{"formula": "LaYO₃", "sg": "P3m1", "case": "(0001) plane strained biaxially by -1.2%", "xc": "rev-vdW-DF2", "E(ε) − E(0) [meV atom⁻¹]": 3.677, "half-trace of the in-plane stress tensor (compression negative) [GPa]": -3.203}
{"formula": "LaLuAl₂O₆", "sg": "R32", "case": "(0001) plane strained biaxially by +1.2%", "xc": "MACE-MPA-0 (machine-learned potential)", "E(ε) − E(0) [meV atom⁻¹]": 4.325, "half-trace of the in-plane stress tensor (compression negative) [GPa]": 5.334}